Calculated properties

| Crystal | Symmetry | Case | Theory | Remark | Result |
|---|---|---|---|---|---|
| Sc3SbSe2 | C2/c, no. 15 | - | DFT-HSE06 | doubtful: it includes the strain energy of another functional's geometry | formation energy -1.5 eV/atom |
| Y2ScGa2 | P4/mbm, no. 127 | - | DFT-PBEsol | - | density of states within about 0.4 eV of the Fermi energy 1.032 states/eV per atom |
| Au2Ga5 | C2/c | - | DFT-PBEsol | - | formation energy -0.2 eV/atom |
| HfZr4PtS12 | C2/m, no. 12 | - | DFT (LDA) | - | harmonic mean of the directional hole effective masses 0.898 m_0 |
| Mg4In3Ga | P4/mmm | (110) surface, 11.3 Å film | HSE12 | - | calculated bandgap 0.0 eV |
| Sc3Cu4Si2 | P-62m, no. 189 | - | DFT-PBEsol | - | density of states within about 0.2 eV of the Fermi energy 0.559 states/eV per atom; shear modulus (VRH average) 67.77 GPa; VRH Young's modulus 171.5 GPa; c11 196.4 GPa; c12 66.21 GPa; c13 96.51 GPa |
| Rb2PdPtO4 | Amm2 | (010) surface, 9.7 Å film | DFT-r2SCAN | - | density of states within about 0.2 eV of the Fermi energy 0.735 states/eV per atom |
| HgZn3Te4 | R3m, no. 160 | Al_Zn defect (site 3 of 3), 8.33% Al substitution | DFT-r2SCAN | - | unit-cell parameter a 4.410 Å; length of lattice vector c 43.58 Å; average distance from the dopant site to its 4 nearest neighbors 2.678 Å; relative change in mean atomic volume 1.237 % |